Calculated properties

1. orthorhombic AsGeSe [#52], palladium in an interstitial position ($\mathrm{Pd_{i}}$): DD-RSH-CAM nearest-neighbor Pd-As distance (charge state +2) 2.39 Å, nearest-neighbor Pd-As distance (charge state +1) 2.41 Å, nearest-neighbor Pd-As distance (charge state 0) 2.40 Å
2. luzonite Ga3AlAs4 [P-43m], Pd on Ga's site, an ordered alloy: r²SCAN nearest-neighbor Pd-As distance (charge state +1) 2.45 Å, Δr(Pd) from the lattice site, q = +1 0.01 Å, nearest-neighbor Pd-As distance (charge state -2) 2.43 Å, Δr(Pd) from the lattice site, q = -2 0.07 Å